Computed values

## gas-phase electron-impact dissociative ionization CFBr<sub>2</sub>I + e⁻ → F⁺ + CBr<sub>2</sub>I + 2e⁻
B2GP-PLYP-D3(BJ)//ωB97X-D3(BJ) results
remark: this method's mean absolute error is over its lab check's limit
minimum energy thermochemically required for the reaction at 0 K: 21.63 eV

## gas-phase dissociative electron attachment e⁻ + GeCl3(OSiMe3) → GeCl3⁻ + OSiMe3
r2SCAN-D4//ωB97X-D3(BJ) results
remark: not checked against measurements
minimum energy thermochemically required for the reaction at 0 K: 0.43 eV